Computed values

## Ca3PbMo2O10 in Pmm2
rev-vdW-DF2 results
remark: doubtful: the cell and its end members may not have kept one structure
mixing enthalpy with respect to I4mm Pb2MoO5 and I4mm Ca2MoO5: 0.519 meV/atom